DFT results

Compound	Symmetry	System	Functional	Remark	Result
KNbN2	Fd-3m	-	hybrid DFT (HSE06)	-	computed band gap 2.43 eV
Nb5CrMn4	P4/mmm	-4.5% biaxial strain in the (001) plane	hybrid DFT (HSE06)	doubtful: a missing or small moment may come from starting with too little spin, or none	largest spin moment on one atom 0.004 μB
Pt1 Se6 Ti2	C2/m, No. 12	under 3 GPa	DFT-LDA	-	density of states within about 0.2 eV of the Fermi level 0.279 states/eV per atom
Ba1 Hf1 O6 Sr1 V1	F-43m, No. 216	ferromagnetic	DFT (r2SCAN)	-	net moment 0.10 μB per atom